When Pd11PtAl4 in Amm2 is calculated with PBEsol, the enthalpy of formation is -0.66 eV/atom.

We ran r2SCAN on Nb3VAs4Te4 in C2 and found that its enthalpy of formation is -0.48 eV/atom.

We ran r2SCAN+D3(BJ) on Ag2HgGeS3Te in Cm and found that its enthalpy of formation is -0.27 eV/atom.

We ran r2SCAN on Ba3LaY3O9 in R3 and found that its enthalpy of formation is -3.48 eV/atom.

We ran r2SCAN on CaV2O5 in Cmcm and found that its enthalpy of formation is -2.85 eV/atom.

We ran SevenNet-l3i5 (machine-learned potential) on BaSr3Pt4In8 in Cm and found that its enthalpy of formation is -0.68 eV/atom.

We ran HSE06 on Ge3Si in P21/m and found that its enthalpy of formation is 0.03 eV/atom.

Measurements on B6P (R-3m) find a formation enthalpy of -129.7 kJ/mol (298 K, from white phosphorus; uncertainty up to 25 kcal/mol; assumed Debye temperature used, vapour equilibrium). When B6P in R-3m is calculated with MACE-MPA-0 (machine-learned potential), the enthalpy of formation is -0.19 eV/atom.